Simulation summary

Compound  Theory  Remark  Valence band lineup (film measured from the substrate) [eV]  Conduction band lineup (film measured from the substrate) [eV]
CdSe(110) (F-43m) grown on CuI(110) (F-43m)  r²SCAN+rVV10 with dielectric-dependent hybrid r²SCAN band edges  not checked against measurements  -0.72  -1.90
Si₃Ge(110) (P-4m2) [diamond structure (100)] grown on ThOS(001) (P4/nmm)  r²SCAN+rVV10 with HSE06 band edges  -  1.78  0.76
MgWO₄(010) (P2/c) grown on Mg₄Ta₂O₉(0001) (P-3c1)  r²SCAN+rVV10 with HSE06 band edges  -  -0.49  -1.56
P-4m2 Ga2AsP(001) [zincblende (100)] on F-43m GaAs(100), fit 2  r²SCAN+rVV10 with HSE06 band edges  not checked against measurements  -0.19  0.26
P21 Te2O5(10-1) on P-421m BaSe3(101)  r²SCAN+rVV10 with HSE06 band edges  -  -2.42  -0.94
ScNiBi(110) (F-43m) grown on ScNiSb(110) (F-43m)  r²SCAN+rVV10 with HSE06 band edges  -  0.20  0.05
GaSe(0001) (P-6m2) grown on BaAl₂O₄(0001) (P6₃22)  r²SCAN+rVV10 with HSE06 band edges  -  1.20  -2.65
I-42d ZnSiAs2(110) on Cmce P(010)  r²SCAN+rVV10 with HSE06 band edges  -  -0.77  0.53
Sc₂O₂S(0001) (P6₃/mmc) grown on InSe(0001) (R3m)  r²SCAN+rVV10 with HSE06 band edges  -  -0.28  1.84
ZnTe(110) (F-43m) grown on InGaSb₂(100) (P-4m2) [zincblende (110)], lattice match 2  r²SCAN+rVV10 with dielectric-dependent hybrid r²SCAN band edges  not checked against measurements  -0.97  1.27
BeTe(111)B (F-43m) grown on InSe(0001) (P-6m2)  r²SCAN+rVV10 with HSE06 band edges  -  1.02  2.30
MgF₂(100) (P4₂/mnm) grown on GaP(110) (F-43m)  r²SCAN+rVV10 with HSE06 band edges  -  -6.07  1.35